With HSE06, we obtain for tetragonal P42/nmc HfO2 with La and Nb substituting 6.25% and 6.25% of the cations, respectively (fully relaxed Hf28La2Nb2O64 supercell, one special quasi-random structure) (remark: not checked against measurements; the tetragonal cell is distorted, and is tetragonal only on average) a minimum pseudocubic lattice parameter of 5.100 Å, a b_pc (a_pc ≤ b_pc ≤ c_pc) of 5.119 Å and a longest pseudocubic axis of 5.217 Å.

Calculations on polar orthorhombic (Pca21) Hf0.5Zr0.5O2 with Al on 6.25% of the cation sites and compensating vacancies on 1.56% of the O sites (epitaxial constraint: polar phase (111), biaxial strain -2%, orientation of lowest energy for this phase, 1 SQS, Hf15Zr15Al2O63) with r2SCAN (remark: not checked against measurements; the best-oriented polar phase is strongly distorted) yield a minimum pseudocubic lattice parameter of 5.035 Å, a b_pc (a_pc ≤ b_pc ≤ c_pc) of 5.058 Å and a longest pseudocubic axis of 5.241 Å.